Nb/h-BN free-standing monolayer with a pentagon-heptagon grain boundary, tilt angle 21.8°, homoelemental N-N bonds (one Nb atom), where it lands from above
functional: r2SCAN+rVV10
atoms-in-molecules (AIM) charge on Nb: 0.23 e
Hirshfeld magnetic moment of Nb: 4.28 μB
M_tot: 5 μB
shortest Nb-N distance: 2.32 angstrom

Nb atom inserted into amorphous Ta₇₅Si₂₅, relaxed from the largest voids, mean over sites
functional: r2SCAN meta-GGA
remark: a learned potential made the glass
net atomic charge of Nb from Bader analysis, saddle point of the easiest hop: 0.20 e
volume of the Bader basin of Nb at the easiest hop's saddle: 16.3 Å³
magnetic moment on Nb at the transition state for the lowest-energy-barrier hop: 0 μB
nearest-neighbor distance of Nb at the saddle point of the lowest-barrier hop: 2.52 angstrom